{"formula": "half-Heusler ZrCoBi", "xc": "DFT (PBEsol)", "m_e* [mₑ]": 1.61}